Crystal, Symmetry, Method, Result
cubic perovskite BaFeO₃, -, r2SCAN+U, absorption of a small sphere in water (400 to 700 nm) 20 μm²/μm³; absorption of a small sphere in water (700 to 1350 nm) 14 μm²/μm³
CuZn₅Ga, "C2/c, No. 15", DFT-r2SCAN, resistivity times mean free path along worst axis 18.1 ×10⁻¹⁶ Ω m²